Computed values

formula	space group	system	method	work function [eV]
CuGa8Sc2(001) surface	P4/mmm	-	DFT (r2SCAN)	4.48
YNiSn	Pnma	(210) surface, no spin	DFT (r2SCAN)	3.62
BrSeTi(10-1) surface	P2_1/m	-	r2SCAN+rVV10	5.00
AgSe4Sn3(201) surface	Cmmm	-	RPBE	4.46
Cd2HgY(001) surface	Cmcm	-	DFT (r2SCAN)	3.83
Sr3Cu4Ge4	Immm	(013) surface	DFT (r2SCAN)	2.48
Ni4NpPt(110) surface	F-43m	-	DFT (r2SCAN)	3.67
Cr3SiTi2(11-22) surface	P6_3/mmc	no spin	DFT (r2SCAN)	3.98
MoO6Rh2(100) surface	P4_2/mnm	-	r2SCAN+rVV10	5.98
Nb2PtAl3	P63/mmc	(21-30) surface	DFT (r2SCAN)	4.11
BeBiHf(001) surface	P4/nmm	-	r2SCAN+rVV10	4.16
ZnZr3(101) surface	I4/mmm	-	DFT (r2SCAN)	3.84
Cu3Ti2(112) surface	P4/nmm	-	DFT (r2SCAN)	3.87
MoN2Ti(012) surface	Pnma	-	DFT (r2SCAN)	3.43
RhZr(010) surface	Cmcm	-	DFT (r2SCAN)	3.90
BiS2Sc(11-1) surface	P2_1/m	-	DFT (r2SCAN)	4.34